DFT results

| formula | system | theory | remark | relative Gibbs energy of the adduct INT2 (25 °C, separated reactants as zero) [kJ/mol] |
|---|---|---|---|---|
| Si–O bond cleavage in Si(OH)₃-OSiH₃ (a cluster model of SiO₂) by H₃PO₄ in aqueous solution | 6 additional explicit H₂O, etchant at 1 mol L⁻¹, associative reaction path | PBE0-D3(BJ)/SMD//B3LYP-D4 | this method missed its lab check; a structure keeps a stray imaginary mode | 62.7 |
| water-induced silicon–oxygen bond rupture in a cluster model of P2O5–SiO2 glass, SiF₃-OPO(OH)₂, in aqueous media | associative pathway in pure water, 3 extra explicit H2O | ωB97M-V/C-PCM//B3LYP-D4 | this method missed its lab check | -37.0 |